Computed values

## Mn3Pd7 (space group C2/m)
MACE-MPA-0 (machine-learned potential) results
remark: not the ground state
lowest Γ-point phonon frequency excluding acoustic modes (imaginary reported as negative): 64.58 cm-1

## PtNi2Ga (space group I-4m2)
PET-OMat-S (machine-learned potential) results
lowest Γ-point phonon frequency excluding acoustic modes (imaginary reported as negative): 124.9 cm-1